Simulation summary

With PBE0-D3(BJ)/SMD//B3LYP-D4, we obtain for the aqueous cleavage of the Si-C bond of SiF3-C6H5 (a cluster model of a low-k film, as made or after a plasma) by acid hydrolysis with H3O⁺ (3 further explicit waters, etchant at 1 mol/L, associative path) (remark: this method missed its lab check; probably too high, as the hydronium must stay beside the bond) a ΔG(separated reactants → reactant complex) at 25 °C of 33.3 kJ mol⁻¹, a ΔG of TS1 for Si-O bond formation at 25 °C with respect to the separate reactants of 61.9 kJ mol⁻¹, a free energy of the adduct intermediate relative to the isolated reactants at 25 °C of 57.2 kJ mol⁻¹, a ΔG(25 °C) for separated reactants → TS2 (2 H transfers accompanying Si–C cleavage) of 141.1 kJ mol⁻¹ and a ΔG of the product complex vs. separated reactants (25 °C) of -41.6 kJ mol⁻¹.

Calculations on the sodium-nitrogen pair (Na$_{\mathrm{Mg}}$–N$_{\mathrm{O}}$) in MgO (Fm$\bar{3}$m, No. 225) (charge 0, spin 1, about C2v symmetry, nucleus: O with 5 Mg at 2.02 to 2.12 Å and 1 Na at 2.22 Å, 3.08 Å from the atom with the most spin, mean of 4 alike) with PBEsol on HSE06 geometries yield an isotropic ¹⁷O hyperfine constant A$_{iso}$ of -0.96 MHz, an anisotropic ¹⁷O hyperfine coupling constant b (A∥ = a + 2b) of -3.22 MHz, a nuclear quadrupole coupling constant of ¹⁷O of 1.00 MHz and an integrated spin magnetization in the atom's Voronoi volume of 0.038 electrons.

Calculations on a gold dopant on a tin site (Au$_{\mathrm{Sn}}$) in tetragonal rutile SnO$_2$ (spin state with total moment 1 μB for defect charge 0 and 2 μB for defect charge -1) with HSE (remark: the spin is unsure; such values missed their lab check) yield a ΔE$_{rel}$ at q = 0, initial geometry q = -1 of 1.01 eV, a Huang–Rhys factor for lattice relaxation after the charge-state change -1 → 0, evaluated in charge state 0 of 19, an effective harmonic phonon energy of the q = 0 potential energy curve in the 0/-1 configuration coordinate diagram of 48 meV, a ΔE$_{rel}$ at q = -1, initial geometry q = 0 of 1.11 eV, a Huang–Rhys factor for lattice relaxation after the charge-state change 0 → -1, evaluated in charge state -1 of 22 and an effective harmonic phonon energy of the q = -1 potential energy curve in the 0/-1 configuration coordinate diagram of 45 meV.

Calculations on the aqueous equilibrium [Sn(C2HO4)(H2O)3]⁺ ⇌ [Sn(C2O4)(H2O)2] + H2O + H⁺ (ligand, in any protonation state: oxalate) with r2SCAN-D4/SMD//B3LYP-D4 with 12 explicit outer waters (remark: the same calculation in ωB97M-V/SMD missed its lab check; the method's mean absolute error on like measurements is 2.6 log units) yield a negative base-10 logarithm of the acid dissociation constant at 25 °C of -2.0.

Calculations on Ta replacing Si at a full screw dislocation in Si (Fd$\bar{3}$m, No. 227) (Burgers vector 1/2⟨110⟩, line along ⟨110⟩, core structure: glide set, reconstructed with a double period, one defect per 15.4 Å of line) with r²SCAN (remark: this method missed its lab check) yield a defect–dislocation interaction energy, attraction counted as positive, Fermi energy 0.21 eV above the valence band edge of 1.58 eV and a defect–dislocation interaction energy, attraction counted as positive, Fermi energy 0.57 eV above the valence band edge of 1.57 eV.

With ωB97M-V/C-PCM//B3LYP-D4, we obtain for the cleavage of the Si–C bond in SiF$_3$-C(SiH$_3$)$_3$ (model cluster for SiC or SiCO) by aqueous HF$_2$⁻ (3 additional explicit water molecules, 1 M etchant, associative mechanism) (remark: this method missed its lab check; the change with temperature is unreliable; rough, as its top isn't a saddle) a log10 of the reaction rate per bond in 1/s from the Eyring equation at 80 °C with 1 M etchant of -2.9.

With r2SCAN+rVV10, we obtain for a free-standing (111) film of 6 cation layers cut from polar orthorhombic (Pca21) Hf0.5Zr0.5O2 (polar axis c, Hf and Zr in alternate planes, with 1 × (OH⁻ added on the positive face and H⁺ added on the negative face), doped with 2 La for Hf and 1 O vacancy per 45 Å² cell, dopants in the outermost cation layer at the polarization's positive face) (remark: not checked against measurements) an avg. effective CN of La of 6.05, an average length of the bonds formed by lanthanum of 2.405 Å, a ⟨q$_{Bader}$⟩ of La of 2.15 e, a nearest-neighbor La–La distance of 3.61 Å, a shortest La–V_O distance of 1.58 Å and a mean per-bond change in bond vector at large distances from the dopants of 0.00 Å.

Calculations on an O atom (neighbours Ga at 1.83 Å (which has 4 O), Ga at 1.90 Å (4 O), Ga at 1.93 Å (5 O)) in amorphous Ga-Zn oxide (Ga:Zn = 1:1) (defect-free, quenched sample 7, 1 eV broadening, energy scale calibrated to ZnO's measured peak) with LAK with a full core hole on r2SCAN geometries (remark: such values missed their lab check; a learned potential made the glass) yield an onset energy of the oxygen K-edge NEXAFS spectrum at the 0.25 Mb level of 532.87 eV, a centroid energy of the O K-edge absorption spectrum between 528 and 548 eV of 538.65 eV, a 1st peak energy in O K-XANES (of 3 peaks) of 534.4 eV, an E$_{peak}$ (O K-edge XAS, 2nd of 3 peaks) of 536.4 eV and an O K-edge XANES peak position (peak 3 of 3) of 539.1 eV.

With r²SCAN, we obtain for W (Pm$\bar{3}$n, No. 223) (A15, tension ∥ [110], all other σ$_{ij}$ = 0) a transverse strain perpendicular to the loading direction and to [001] at 15% tensile strain of -6.1 %.

With HSE06 ΔSCF on r2SCAN geometries, we obtain for Mg on Hf's site next to interstitial Cu in monoclinic HfO2 (P21/c) (charge -1, atom: Cu with 5 O at 2.04 to 2.16 Å, 1 Mg at 2.41 Å and 1 Hf at 2.70 Å, part of the defect) (remark: such values missed their lab check, which had only other elements) a Cu 2p core-level shift with respect to Cu_Hf in the -3 charge state of 1.93 eV.

Calculations on the hydrogen-oxygen pair (H$_{\mathrm{i}}$–O$_{\mathrm{N}}$) in BN (F$\bar{4}$3m, No. 216) (q = +1, S = 1/2, approximately C_3v symmetry) with r2SCAN on HSE06 geometries (remark: this charge is never the stable one) yield a N↑ − N↓ summed over all B atoms of 0.35 electrons, a N↑ − N↓ summed over all H atoms of 0.28 electrons, a N↑ − N↓ summed over all N atoms of 0.14 electrons and a N↑ − N↓ summed over all O atoms of 0.23 electrons.

Calculations on CH3CHI adsorbed on Rh(111) precovered with 1.9 (EtCp) per nm² (1.57 nm² cell) with RPBE//rev-vdW-DF2 (remark: the same calculation in rev-vdW-DF2 missed its lab check on clean surfaces) yield a formation energy taking CH$_4$(g), HI(g) and H$_2$(g) as reference states of 2.50 eV.

With HSE, we obtain for Au on Al's site in alpha-Al2O3 (R-3c) (charge 0, spin 1, about C3 symmetry) a N↑ − N↓ summed over all Al atoms of -0.01 electrons, a N↑ − N↓ summed over all Au atoms of 0.97 electrons and a N↑ − N↓ summed over all O atoms of 1.04 electrons.

With RPBE, we obtain for La-doped Σ3 (112)[1$\bar{1}$0] symmetric tilt grain boundary in bcc Mo (Γ = 1/0.73 atoms/nm²) (remark: the same calculation in r2SCAN missed its lab check) a minimum segregation energy over all sites, relative to a substitutional site in bulk Mo (negative if bound) of -0.46 eV.

With HSE06 ΔSCF on r2SCAN geometries, we obtain for an O atom (of a hydroxyl; neighbours Ga at 1.89 Å (which has 4 O), Ga at 1.89 Å (4 O); H at 0.973 Å; 0.97 Å from the defect) at interstitial H (charge +1; as a hydroxyl; nearest metals Ga at 2.4 Å, Ga at 2.4 Å, Ga at 2.8 Å, Ga at 3.0 Å and Ga at 3.1 Å) in Ga-Zn-O in the amorphous phase (Ga:Zn at. ratio 5:1) (remark: a learned potential made the glass; without the cell's charged background, about 0.2 eV higher per unit of positive charge) an O 1s chemical shift in binding energy, referenced to the average of all O sites in the defect-free film of 2.02 eV.

With RPBE on r2SCAN geometries, we obtain for tin impurity atoms dissolved in TaN (P$\bar{6}$2m, No. 189) (chemical potentials bounded by the elemental phases or spontaneous vacancy formation, competing compounds not considered) (remark: not checked against measurements; may not be converged with the cell's size; this route is in doubt) a Ta-rich equilibrium activation enthalpy of interstitial diffusion, with its most stable site as the zero of energy of 10.37 eV and a N-rich equilibrium activation enthalpy of interstitial diffusion, with its most stable site as the zero of energy of 12.33 eV.